Simulation summary

| Formula | Symmetry | Case | Method | Remark | Result |
|---|---|---|---|---|---|
| monoclinic zirconium dioxide | P2_1/c | Al_Zr–Ta_Zr, charge -1, spin 1/2, about C1 symmetry, nucleus: O with 3 Zr at 2.14 to 2.26 Å and 1 Ta at 2.21 Å, 2.21 Å from the atom with the most spin | DD-PBE0 on HSE06 geometries | - | ¹⁷O isotropic hyperfine coupling constant 3.06 MHz; axial component of the ¹⁷O hyperfine tensor, (A∥ − A_iso)/2 -2.25 MHz; eQV_zz/h at the ¹⁷O nucleus -1.51 MHz; net unpaired spin inside the atomic Voronoi polyhedron 0.035 electrons |
| alpha-aluminum oxide | R-3c | point defect Tc_Al, charge -1, spin 1/2, about C3 symmetry, nucleus: O with 3 Al at 1.79 to 1.92 Å and 1 Tc at 2.07 Å, 2.07 Å from the atom with the most spin, mean of 3 alike | r2SCAN on HSE06 geometries | in a test radical the isotropic part was over 25% off the all-electron value | ¹⁷O isotropic hyperfine coupling constant -5.60 MHz; axial component of the ¹⁷O hyperfine tensor, (A∥ − A_iso)/2 -3.58 MHz |
| HfO2 | Pca21 | La on Hf's site next to Zr on Hf's site, charge 0, spin 1/2, about C1 symmetry, nucleus: O with 1 O at 2.08 Å and 4 Hf at 2.19 to 2.32 Å, 2.08 Å from the atom with the most spin | DD-PBE0 on HSE06 geometries | a lower, rearranged state exists; the electron may be partly the host's own | ¹⁷O isotropic hyperfine coupling constant -66.8 MHz; axial component of the ¹⁷O hyperfine tensor, (A∥ − A_iso)/2 -64.3 MHz; eQV_zz/h at the ¹⁷O nucleus -6.25 MHz; net unpaired spin inside the atomic Voronoi polyhedron 0.391 electrons |